Calculated properties

DFT-HSE06 run on ZnTiN2 (Pna21) finished: a-axis lattice constant = 5.658 Å, unit-cell parameter b = 6.536 Å, c lattice constant = 5.186 Å, D_calc = 4.893 g/cm3, mean nearest-neighbour (NN) spacing = 1.944 Å, closest atom–atom distance = 1.906 Å
DFT-r2SCAN run on trigonal Ca2Pt6Si3 (P31m) finished: a-axis lattice constant = 7.306 Å, c lattice constant = 4.175 Å
DFT-r2SCAN run on orthorhombic CsNO3Os (Pnma), P dopant on an O site (P_O) (3-fold site), 1 out of 12 finished: total magnetic moment per cell = 1 μB, largest single-site spin moment (m_max) = 0.417 μB
DFT-HSE06 run on rhombohedral CaGeO3 (11-20) (R-3), 7.7-Å-thick slab finished: calculated Eg (direct) = 4.375 eV
DFT-PBEsol run on Ca2MgRh3 (P63/mmc) finished: incompressibility = 100 GPa
DFT (LDA) run on In7GaSe6S2 (P3m1), neutral Ga-on-In antisite (site 7 of 7), 48-atom cell, from the pure elements (remark: doubtful: it includes the strain energy of another functional's geometry) finished: formation enthalpy = -0.05 eV
DFT-PBEsol run on trigonal CGeSZn (P3m1) finished: V/N = 15.0 Å³ per atom
DFT-PBEsol run on Ru3Cu8 (C2/m), Mn substituting for Ru (next to 11 Cu and 1 Ru), 1 in 9 finished: density of states N(E) averaged over approximately EF ± 0.4 eV = 0.933 states/eV per atom, near-EF spin polarization = 4.15 %, total magnetic moment per cell = 3.272 μB, largest single-site spin moment (m_max) = 3.300 μB
DFT-HSE06 run on rhombohedral Lu4O9Sr3 (R3), neutral Lu antisite on the Sr site (Lu_Sr) (site 1 of 3), relative to the pure elements, supercell of 32 atoms (remark: doubtful: it includes the strain energy of another functional's geometry) finished: formation enthalpy = 0.97 eV
HSEsol run on Ta5NbC6 (P-3m1), neutral B interstitial, 48-atom cell finished: density of states N(E) averaged over approximately EF ± 0.4 eV = 0.252 states/eV per atom
N12 run on HfTiSSe3 (Pm), sheet, 1 layer (remark: doubtful: it includes the strain energy of another functional's geometry) finished: formation energy from the elements = -1.19 eV/atom
OFR2 run on K2Mg3SiP4 (C2), Cu substituting for Mg (site 1 of 3), 1 in 9 finished: calculated largest Eg near the Fermi energy = 1.181 eV, calculated energy gap between occupied and unoccupied states = 0.000 eV